DFT results

cubic YFe₄Ga (space group No. 216) by r2SCAN => plasma frequency ωp 2.80 eV, Fermi velocity vF (rms) 2.65 ×10⁵ m/s, electrical resistivity times electron MFP 20.4 ×10⁻¹⁶ Ω m², current spin polarisation P 60 %